crystal; symmetry; system; theory; remark; result
Zn2SSe; P3m1; -; DFT-LDA; -; cell volume per atom 19.9 A^3/atom
Mg3Ca; P6_3/mmc; lattice parameters set to Mg3Y values; r2SCAN meta-GGA; -; "⟨dNN⟩ 3.196 angstrom; average nearest-neighbor distance at the 12-coordinate Ca site 3.316 angstrom"
zinc-blende CdSe; F-43m; +1.5% biaxial strain in the (111) plane; r2SCAN meta-GGA; -; "strain energy 3.078 meV/atom; average in-plane stress (tensile positive) 1.264 GPa"
SnMoS2Se2; P-6m2; on the lattice of TiMoS2Se2; HSE06 hybrid DFT; -; theoretical minimum direct band gap 1.572 eV
CrFeCoSn; F-43m; -; HISS; "doubtful; without LO-TO splitting"; ω_max(Γ) 220 1/cm
La2Mn2O3Te2; I4/mmm; (100) biaxial strain, ε = -2.4%; DFT (PBEsol); -; "strain energy 9.120 meV/atom; average in-plane stress (tensile positive) -3.350 GPa"
Bi3ScSe3Te3; R3m; -; r²SCAN+rVV10; -; cell volume per atom 30.8 A^3/atom
Ta2WSi2; P4/mbm; -; r2SCAN meta-GGA; -; "cell parameter a 6.545 angstrom; unit-cell parameter c 3.536 angstrom; density 13.20 g/cm3; ⟨dNN⟩ 2.506 angstrom"
Ta3Mo5; Im-3m; -; DFT (PBEsol); -; "Poisson's ratio (Voigt–Reuss–Hill average) 0.326; polycrystalline longitudinal sound velocity 5.438 km/s; vt (polycrystal) 2.764 km/s; θD from elastic constants 365.6 K"
Na2Al2S3Te; C2; -; HSE06 hybrid DFT; -; theoretical minimum direct band gap 4.136 eV
HgZn2Sn2Te5; Imm2; -; r2SCAN meta-GGA; -; "density 7.188 g/cm3; ⟨dNN⟩ 2.935 angstrom; cell parameter a 4.237 angstrom; b lattice parameter 6.123 angstrom; unit-cell parameter c 21.49 angstrom; average nearest-neighbor distance at the 6-coordinate Zn site 2.941 angstrom"
Ir2Rh; Immm; -; LDA (VWN); -; "mean density of states in a window of roughly ±0.2 eV centred on EF 0.986 states/eV per atom; average band velocity magnitude at EF 5.551 10⁵ m/s"